Simulation summary

formula; symmetry; system; functional; remark; result
tetragonal BaTiO3; P4mm; Gd on Ba's site, in the growth that favours it most, with chemical potentials relative to the elements of -1.69 eV for Gd and -1.16 eV for Ba; r2SCAN with HSE06 band edges + a hydrogenic model with r2SCAN's band mass; "the perfect host is probably unstable at 0 K; the guest's 4f shell is frozen; not checked against measurements"; formation energy with Fermi level at valence band top (charge 0) 0.17 eV
anatase TiO2; I41/amd; N on O's site next to Y on Ti's site, charge -1, spin 1/2, about C2v symmetry, nucleus: Ti with 5 O at 1.92 to 1.99 Å and 1 N at 1.97 Å, 1.97 Å from the atom with the most spin, mean of 2 alike; DD-PBE0 on HSE06 geometries; this charge is never the stable one; "isotropic ⁴⁷Ti hyperfine coupling a 4.46 MHz; axial ⁴⁷Ti hyperfine coupling b (A∥ = a + 2b) -0.31 MHz; quadrupole coupling eQVzz/h of ⁴⁷Ti -9.01 MHz; net spin on the atom (in its Voronoi cell) -0.021 electrons"